Simulation summary

When the reaction O-SnI3* + H2O → O-SnI2(OH)* + HI (co-reactant's ligand exchange; following O-H* + SnI4 → O-SnI3* + HI; the grafted Sn is bonded to one O of the surface) on α-cristobalite SiO2(101) with 4.9 single silanols per nm² (1.63 nm² cell) is calculated with HSE06-D3(BJ)//r2SCAN+rVV10 with a ωB97M-V cluster correction (remark: not checked against measurements), the binding energy of the reactant to the surface (negative if bound) is -0.80 eV, the ΔE_rxn (separated reactants → separated products) is 0.72 eV, the energy of reaction with all products still adsorbed, relative to the isolated reactants is 0.28 eV and the energy of desorption of the volatile reaction product is 0.44 eV.

When the reaction Si2H6(g) + Cl* → SiH3* + SiH3Cl(g) (exchange with a surface group; the two bonds swap partners) at a surface Ge atom on Ge(001)-2x1:Cl (cell cross-section 2.56 nm² parallel to the surface) is calculated with ωB97M-V//r2SCAN+rVV10 (remark: not checked against measurements), the E_ads of the unreacted molecule (negative = bound) is -0.27 eV, the ΔE_rxn from the separated reactants to the separated products is -0.88 eV, the E(adsorbed products) − E(separated reactants), before desorption is -1.15 eV and the desorption energy of the volatile product is 0.28 eV.